DFT results

1. Zr4NiPd in #123: SevenNet-l3i5 (machine-learned potential) B_0 127 GPa
2. TiNbVW in #216, -1.5% equibiaxial strain in (001): PBEsol average DOS within approximately ±0.2 eV of the Fermi level 1.591 states/eV per atom, mean Fermi speed 3.966 10⁵ m/s, strain energy per atom 5.713 meV/atom, mean in-plane normal stress in the tension-positive convention -4.166 GPa
3. MgCd4Se2Te3 in #160, at 6 GPa: HSE06 lowest zone-center optical phonon frequency (negative if imaginary) 15.02 cm-1
4. YIn2GaN4 in Pmm2: PBEsol ΔH_f -0.47 eV per atom
5. Cs2KRuH6 in Fm-3m: MACE-MPA-0 (machine-learned potential) (remark: without LO-TO splitting) ω_max(Γ) 1763 cm-1
6. MgCa2S3 in Immm: PBEsol volume 20.8 Å^3/atom
7. Al2NP in #26, at 8 GPa: DD-RSH-CAM calculated minimum direct band gap 1.644 eV
8. Zr2NiIn in #123: PET-OMat-S (machine-learned potential) volume 19.3 Å^3/atom
9. WNiB in #63, at the lattice parameters of TaNiB: PBEsol electron-phonon coupling strength λ 0.363, electron mean free path at 300 K 6.076 nm
10. Rb2Li2ThO4 in C2/m: MACE-MPA-0 (machine-learned potential) volume 16.7 Å^3/atom
11. IrRhZnSi in #216: AM05 ΔH_f -0.59 eV per atom
12. TaRh4Al5 in #123: r²SCAN ΔH_f -0.99 eV per atom
13. Na2LiAg3C6 in #155, uniaxially strained by +2.25% along [11-20]: PBEsol volume 19.7 Å^3/atom
14. Zn2HfO4 in #12, +0.5% equibiaxial strain in (010): r²SCAN strain energy per atom 0.471 meV/atom, mean in-plane normal stress in the tension-positive convention 1.197 GPa
15. InB3P3Sb in R3m: r²SCAN density 4.581 g/cm^3, average nearest-neighbor distance 2.084 Å, a-axis length 3.548 Å, unit-cell edge length c 36.10 Å, mean distance d_avg of the 4 nearest atoms from the B site 2.135 Å
16. Na2AcBiSe4 in #10: MACE-MPA-0 (machine-learned potential) lowest zone-center optical phonon frequency (negative if imaginary) 24.91 cm-1
17. Rh3Ag2Sb in #164: PET-OMAD-S (machine-learned potential) (remark: without LO-TO splitting) ω_max(Γ) 216 cm-1
18. InGa2AlSb4 in P-42m: evGW@r²SCAN calculated minimum direct band gap 0.922 eV
19. Ru4NiPd3Si4 in #121: r²SCAN (remark: doubtful; without LO-TO splitting) ω_max(Γ) 452 cm-1
20. TiIn in P4/mmm, on the lattice of TiAl: PBEsol+DMFT largest long-lived d-shell local moment in the paramagnetic state 0.280 μ_B, largest instantaneous d-shell magnetic moment 1.670 μ_B, QP mass enhancement 1.300
21. Ba2ZnSeO6 in #225, +2.4% equibiaxial strain in (001): PET-MAD-S 1.6+D3(BJ) (machine-learned potential) (remark: without LO-TO splitting) ω_max(Γ) 637 cm-1
22. BaCaZnCd in F-43m: PET-OMat-S (machine-learned potential) volume 31.9 Å^3/atom
23. Y3Co2Ga in #123, -0.75% equibiaxial strain in (001): SevenNet-l3i5 (machine-learned potential) lowest zone-center optical phonon frequency (negative if imaginary) 19.83 cm-1
24. NaLaIn2Br6 in #146: G0W0+BSE (remark: doubtful) E_b^exc of the direct-exciton ground state 1.036 eV, lowest dipole-allowed exciton energy 4.931 eV, index of refraction at 589 nm (excitons included) 1.926